Task: estimate the DFT (PBE) result for Al substituting for Zn (site 1 of 4) in MgZn4O5 [R3m] (6.25% Al).
Answer: lattice parameter a 3.270 angstrom, c lattice constant 39.92 angstrom, mean dopant–neighbour distance over the 4 closest atoms 1.820 angstrom and lattice volume change on a per-atom basis -0.218 %

Q: What does DFT (r2SCAN) give for ZrHfN2 [P-6m2, no. 187]?
A: The lattice parameter a is 3.159 angstrom and the c lattice constant is 5.454 angstrom.

Task: estimate the DFT (PBEsol) result for substitutional sodium on the silver site in Mo2BiAgO8 [I-4, no. 82] (substitution level 1/4).
Answer: lattice parameter a 5.259 angstrom, c lattice constant 11.39 angstrom, mean dopant–neighbour distance over the 8 closest atoms 2.495 angstrom and lattice volume change on a per-atom basis -0.064 %

Task: estimate the DFT (PBE) result for Li4Cl3Br [Cmmm, no. 65].
Answer: lattice parameter a 7.412 angstrom, b lattice parameter 10.47 angstrom and c lattice constant 3.708 angstrom

Task: estimate the DFT (r2SCAN) result for substitutional aluminum on the zinc site (next to 1 Se and 3 Te) in Zn2SeTe [P3m1, no. 156] (5.56% Al-doped).
Answer: lattice parameter a 4.187 angstrom, c lattice constant 6.829 angstrom, mean dopant–neighbour distance over the 4 closest atoms 2.560 angstrom and lattice volume change on a per-atom basis 1.054 %

Q: What does rVV10 give for substitutional gallium on the manganese site in H4FeMnO4 [P2/m, no. 10] (substitution level 1/4) (remark: not the ground state)?
A: The lattice parameter a is 4.588 angstrom, the b lattice parameter is 3.295 angstrom, the c lattice constant is 5.740 angstrom, the mean dopant–neighbour distance over the 6 closest atoms is 2.037 angstrom and the lattice volume change on a per-atom basis is -1.050 %.

Task: estimate the DFT (PBE) result for PbCdNi2 [P-6m2, no. 187].
Answer: lattice parameter a 5.297 angstrom, c lattice constant 9.035 angstrom, crystal density 9.916 g/cc, nearest-neighbor distance averaged over all atoms 2.664 angstrom and average distance between Cd and its 9 nearest neighbours 2.837 angstrom

Task: estimate the DFT (PBEsol) result for CuO [P42/mmc, no. 131].
Answer: lattice parameter a 2.905 angstrom and c lattice constant 5.125 angstrom

Q: What does DFT (PBE) give for substitutional copper on the cadmium site (3-fold site) in Cd2AsCl [P3m1, no. 156] ((0001) biaxial strain ε∥ = -1.2% (ordered-cell indexing), 5.56% Cu)?
A: The lattice parameter a is 4.454 angstrom, the c lattice constant is 7.173 angstrom, the mean dopant–neighbour distance over the 3 closest atoms is 2.347 angstrom and the lattice volume change on a per-atom basis is 0.044 %.

Q: What does DFT (PBE) give for a sheet of CrCl3?
A: The lattice parameter a is 6.044 angstrom and the geometric thickness (center to center of the outermost atoms) is 2.677 angstrom.

Q: What does DFT (PBE) give for In substituting for Mn in beta-Mn2V2O7 [C2/m] (1 in 6) (remark: not the ground state)?
A: The lattice parameter a is 6.400 angstrom, the b lattice parameter is 8.840 angstrom, the c lattice constant is 5.077 angstrom, the mean dopant–neighbour distance over the 6 closest atoms is 2.199 angstrom and the lattice volume change on a per-atom basis is 1.302 %.

Task: estimate the DFT (r2SCAN) result for substitutional tin on the arsenic site (next to 4 Al) in Al4GaInAs6 [P2, no. 3] (substitution level 1/12).
Answer: lattice parameter a 5.757 angstrom, b lattice parameter 5.762 angstrom, c lattice constant 9.232 angstrom, mean dopant–neighbour distance over the 4 closest atoms 2.628 angstrom and lattice volume change on a per-atom basis 2.413 %

Task: estimate the DFT (PBEsol) result for Al4Cd [R-3m, no. 166].
Answer: lattice parameter a 2.879 angstrom, c lattice constant 36.32 angstrom, crystal density 4.210 g/cc, nearest-neighbor distance averaged over all atoms 2.843 angstrom and shortest nearest-neighbor distance 2.820 angstrom

Task: estimate the PBE+D3(BJ) result for substitutional iron on the tungsten site (next to 6 S) in W2S3Se [P3m1, no. 156] (+1% (0001) epitaxial strain, dopant fraction 1/8).
Answer: lattice parameter a 3.216 angstrom, c lattice constant 12.18 angstrom, mean dopant–neighbour distance over the 6 closest atoms 2.350 angstrom and lattice volume change on a per-atom basis -0.635 %

Task: estimate the DFT (LDA) result for substitutional bismuth on the tin site in Sn2GeSiO8 [C2/m, no. 12] (substitution level 1/6).
Answer: lattice parameter a 9.063 angstrom, b lattice parameter 6.035 angstrom, c lattice constant 4.554 angstrom, mean dopant–neighbour distance over the 6 closest atoms 2.153 angstrom and lattice volume change on a per-atom basis 2.385 %

Task: estimate the DFT (r2SCAN) result for substitutional tin on the niobium site in monoclinic NbInO4 (substitution level 1/4).
Answer: lattice parameter a 4.860 angstrom, b lattice parameter 5.828 angstrom, c lattice constant 5.207 angstrom, mean dopant–neighbour distance over the 6 closest atoms 2.068 angstrom and lattice volume change on a per-atom basis 1.333 %